Computed values

compound; system; method; remark; shortest I–Si bond length between adsorbate and surface [Å]
atomic I adsorbed on Ni/Si-terminated NiSi(111) precovered with 10.4 O per nm²; 1.54 nm² cell; rev-vdW-DF2; "the surface itself rearranges; the layer rearranges into a lower form than its reference; the layer has a lower arrangement that the search missed; may include a further rebuilding of the surface"; 2.65
I adsorbed at the Si termination of IrSi(011) (b < a < c axis convention) in the presence of 8.3 pre-adsorbed I per nm²; lateral cell area: 1.57 nm²; rev-vdW-DF2; the layer rearranges into a higher form than its reference, and a lower one may exist; 2.69